Calculated properties

With r²SCAN+rVV10, we obtain for Ag2CdSiSe3S (Cm) a maximum phonon frequency of 502 cm^-1, a highest zone-center longitudinal optical phonon frequency of 502 cm^-1, an average phonon frequency of 164 cm^-1, a Debye temperature θ_D from the average phonon frequency of 315 K, a widest gap in the phonon density of states of 115 cm^-1 and a zero-point energy (ZPE) of 30.5 meV per atom. Calculations on Ag2CaTe2 (P-3m1, trigonal) with r²SCAN+rVV10 yield a maximum phonon frequency of 211 cm^-1, a highest zone-center longitudinal optical phonon frequency of 211 cm^-1, an average phonon frequency of 97 cm^-1, a Debye temperature θ_D from the average phonon frequency of 187 K, a widest gap in the phonon density of states of 12 cm^-1 and a zero-point energy (ZPE) of 18.1 meV per atom. Calculations on Cu2Ag3F7 (I4/mmm, tetragonal) with r2SCAN (remark: has imaginary modes; may be too low, without LO-TO splitting) yield a maximum phonon frequency of 519 cm^-1. Calculations on GaNb2C MAX phase with r2SCAN yield a maximum phonon frequency of 632 cm^-1, an average phonon frequency of 288 cm^-1, a Debye temperature θ_D from the average phonon frequency of 553 K, a widest gap in the phonon density of states of 296 cm^-1, a zero-point energy (ZPE) of 53.6 meV per atom and a c_V(298 K) of 0.308 J/(g K).